ScCu2InO4 [P-3m1, trigonal] by GGA-PBEsol → mean electron effective mass 0.49 m_e
LiBaGaP2 [I-4m2, tetragonal], uniaxial strain ε = -2% along [001] by PBE+D3 → mean electron effective mass 0.32 m_e
PbSi5C4Ge2 [R3] by mBJ → mean electron effective mass 0.63 m_e
Cu2S [Pn-3m, cubic] by r²SCAN → mean electron effective mass 0.23 m_e
SiC [P-6m2, hexagonal] by GFN1-xTB (tight binding) → mean electron effective mass 0.84 m_e; vs experimental value: SiC (α, wurtzite, P63mc): electron mass 0.6 m_e
Hf2SiN4 [Cc, monoclinic] by GGA-PBE → mean electron effective mass 1.44 m_e
AlB3N4 [P-6m2], at 2 GPa by LDA → mean electron effective mass 0.53 m_e
MoSTe, sheet, +2% uniaxial strain along the shortest lattice vector, other dimensions fixed by GGA-PBEsol → mean electron effective mass 0.66 m_e
Si2CN4 [Aea2, orthorhombic], (001)-plane biaxial strain: -1% by GGA-PBEsol → mean electron effective mass 0.93 m_e
PbZnS2 [Cm, monoclinic], (010)-plane biaxial strain: +1.5% by LDA → mean electron effective mass 0.20 m_e
SiO2 [C2, monoclinic] by GGA-PBEsol → mean electron effective mass 0.59 m_e; vs experimental value: SiO2 (amorphous): electron mass 0.5 m_e (film, tunnelling effective mass, thermally grown thin oxide, Fowler-Nordheim tunnelling)
zinc-blende InP, uniaxial strain ε = -2% along [111] by WC → mean electron effective mass 0.05 m_e; vs experimental value: unstrained InP (F-43m): electron mass 0.077 m_e (at Γ)
Ga3SeS2 [C2/m] by r2SCAN+rVV10 (remark: doubtful) → mean electron effective mass 0.19 m_e
Ga2AlAs3 [Imm2, orthorhombic] by GGA-PBEsol → mean electron effective mass 0.04 m_e
CsBaI3 [Pnma], -1.5% uniaxial strain along [001] by GGA-PBEsol → mean electron effective mass 0.91 m_e
Ag5Ti2F13 [C2/m], +1% biaxial strain in the (001) plane by GGA-PBE (remark: doubtful) → mean electron effective mass 3.34 m_e